Computed values

1. Be diffusion via the O–Si⁴⁺–O path at the SiO₂/Si(001) interface (model A, around site 15, ∠Si–O–Si = 140° and 139°): HSE06 (VASP, on relaxed structures) defect formation energy E_form, taking the atom in crystalline silicon as the reference -0.97 eV, migration energy barrier 2.11 eV
2. oxygen on a monolayer of Pt on Ru(0001), after 1000 L of O2 at 450 K: kinetic Monte Carlo on PET-MAD (a learned potential) oxygen surface coverage 0.37 ML
3. Cu Σ7(111) twist GB with a vacancy at the loose site: r²SCAN (our DFT code, relaxing) per-defect segregation energy -0.504 eV, grain boundary energy (GBE) 0.689 J m⁻², excess volume per unit grain boundary area 0.283 Å, specific resistance γR 0.1651 fΩ m²
4. tin impurity occupying silicon site 3 in plane 5, surrounded by 4 Si, at an amorphous Co₀.₅₀Si₀.₅₀ contact on silicon (sample 2): PET-MAD (a learned potential, unrelaxed) segregation energy E_seg from the bulk -0.0834 eV
5. the insertion of Ga(CH3) into H3Si-AsH2: OrbMol (a learned potential, on PBE0 structures) well depth of the reactant complex 9.12 kJ mol⁻¹, energy change of the reaction -100.61 kJ mol⁻¹
6. a-Ti₀.₅₀(Si,Ge)0.50/Si₀.₅Ge₀.₅ contact sample 4 with interstitial Sb in the film (site 3, neighbors: 2 Ti, 3 Ge, 4 Si): PET-MAD (a learned potential, unrelaxed) segregation energy E_seg from the bulk 8.13 eV
7. indium dopant replacing silicon at site 1 of atomic plane 1 (coordinated by 4 Si) at the interface between silicon and amorphous Ti₀.₅₀Si₀.₅₀, wide sample 4: HSE06 (VASP, unrelaxed) segregation energy E_seg from the bulk -1.68 eV, electron Schottky barrier shift ΔφBn 0.0496 eV
8. a Σ3(112) grain boundary in Mo with O in hole 1: DFT (r2SCAN) per-defect segregation energy -1.80 eV, grain boundary energy (GBE) -1.72 J m⁻², excess volume per unit grain boundary area 0.585 Å, specific resistance γR 1.208 fΩ m²